Computed values

1. CaBi2O4 (No. 12), (001) surface plane, 12.2 Å film: WC electron affinity 3.41 eV
2. LaRh2P2 (P4/nmm), neutral Rh vacancy (5-fold site), 40-atom cell, from the pure elements: PBEsol (remark: doubtful: it relaxed to a cell whose proportions differ from the given one's by over 8%) ΔE_f 2.32 eV
3. Ca5MgS6 (C2/m), (010) surface, 17.7 Å film: HSE06 calculated min. direct gap 3.359 eV
4. BaCoGa6 (P4/mmm): r2SCAN (remark: doubtful: two programs disagree under PBEsol) lattice constant c 8.231 Å
5. Ti3Co2Cu3 (No. 189), Ag substitutional on Cu, 1 in 9: r²SCAN+SOC (remark: doubtful: it includes the strain energy of another functional's geometry) ΔE_sub 0.26 eV
6. MnPd3Au2Ni6 (No. 25): PBEsol volume per atom 12.9 A^3/atom
7. IrCoCuSi (F-43m), Pd substituting for Cu, 1 in 8: PBEsol mean density of states in a window of roughly ±0.4 eV centred on E_F 0.791 states/eV per atom
8. Al3GaGe2O10 (No. 34): PBEsol volume per atom 11.6 A^3/atom
9. ZrCoSi (No. 62), (100) surface plane, 9.6 Å film: r²SCAN+rVV10 electron work function 4.85 eV
10. TiPd2Au4 (No. 12): EAM (force field) (remark: without LO-TO splitting) highest-frequency Γ mode without LO–TO splitting 209 1/cm
11. rhombohedral Ni3Se2 (No. 155), (10-10) surface plane, 6.9 Å film: HSE06 (remark: doubtful: it includes the strain energy of another functional's geometry) surface energy 0.79 J/m^2
12. V4SiSb2 (No. 140): PBEsol+DMFT max. long-lived d moment (PM state) 0.288 μB, largest equal-time local magnetic moment of any d shell 1.914 μB, ratio of the quasiparticle effective mass to the band mass 1.337
13. Ta4NbC5, (001) slab, about 9 Å thick, with V for the outermost Ta: HISS calculated E_gap 0.00 eV
14. La2BiTe (No. 141), neutral Bi-on-Te antisite defect, 32-atom cell, from the pure elements: SevenNet-0 (machine-learned potential) ΔE_f 1.14 eV
15. In2PAs (No. 25), neutral In vacancy (site 1 of 5), 32-atom cell: r2SCAN average outward relaxation of the first-neighbor shell around the defect -0.746 Å, largest host-atom relaxation distance 2.433 Å
16. W2GeSi3 (No. 11), (010) surface plane, 9.1 Å film: HSE06 (remark: doubtful) mean density of states in a window of roughly ±0.2 eV centred on E_F 0.364 states/eV per atom